{"compound": "adsorbate-free Ru(0001)", "system": "surface Ru atom (bonded to 9 Ru, and to Cl of the adsorbate; level with the adsorbate-free surface's top heavy atom; one of 6 alike) beside intact adsorbed ZrCl4, adsorbed at a surface density of 0.99 × 10¹⁴ per cm²", "method": "PBEsol ΔSCF on r²SCAN+rVV10 geometries", "remark": "its lab check passed, but had no case like this", "Ru 3d5/2 core-electron binding energy (CEBE) from E_F on a scale anchored to one measured line [eV]": 279.72, "Ru 3d5/2 BE shift from the substrate signal [eV]": -0.27}